Within rVV10, Te at the Se position in Sb₃Se₂ in R3̄m (substitution level 1/14) is found to have an average DOS within approximately ±0.4 eV of the Fermi level of 0.563 states/eV per atom.

Within hybrid DFT (HSE06), La₂Rh₂In₃ in C2/m is found to have an average DOS within approximately ±0.4 eV of the Fermi level of 0.518 states/eV per atom.

Within DFT (LDA), AgPdZnSi₂ in C2 is found to have an average DOS within approximately ±0.4 eV of the Fermi level of 0.275 states/eV per atom.

A neutral Ga vacancy defect in Ca₂InGaN₂ in P4mm (periodic cell with 24 atoms) was studied in HISS, where its average DOS within approximately ±0.4 eV of the Fermi level equals 0.196 states/eV per atom.

A neutral Ni vacancy defect (site 1 of 2) in TaNi₆Ga in P6̄m2 (periodic cell with 24 atoms) was studied in r²SCAN+rVV10, where its average DOS within approximately ±0.4 eV of the Fermi level equals 0.599 states/eV per atom.

Within BEEF-vdW, a neutral Ga interstitial in La₂IrPt₃Ga₄ in P4̄m2 (periodic cell with 30 atoms) is found to have an average DOS within approximately ±0.4 eV of the Fermi level of 0.525 states/eV per atom.

A neutral Al-on-Cu antisite (site 3 of 3) in Ti5Cu3Al2 in P3m1 (40-atom cell) was studied in DFT (r2SCAN), where its average DOS within approximately ±0.4 eV of the Fermi level equals 0.781 states/eV per atom.

Within r²SCAN+rVV10, MoSi₃C₄ in Fmm2 is found to have an average DOS within approximately ±0.4 eV of the Fermi level of 0.137 states/eV per atom, a spin polarization P close to the Fermi level of 83.46 % and a largest on-site spin moment of 1.595 μ_B.

Within DFT (r2SCAN), YSc₂PtGa₃Ge₂ in Amm2 is found to have an average DOS within approximately ±0.4 eV of the Fermi level of 0.422 states/eV per atom.

Cd at the W position in D019 WIr₃ in P6₃/mmc (substitution level 1/6) was studied in N12, where its average DOS within approximately ±0.4 eV of the Fermi level equals 0.509 states/eV per atom.

Within DFT (r2SCAN), MnCr₂GeS₆ in R3 is found to have an average DOS within approximately ±0.4 eV of the Fermi level of 0.228 states/eV per atom, a spin polarization P close to the Fermi level of 44.13 % and a largest on-site spin moment of 4.339 μ_B.

Pd at the Pt position (site 2 of 2) in D0a NbPt₃ (substitution level 1/24) was studied in DFT (PBEsol), where its average DOS within approximately ±0.4 eV of the Fermi level equals 0.596 states/eV per atom.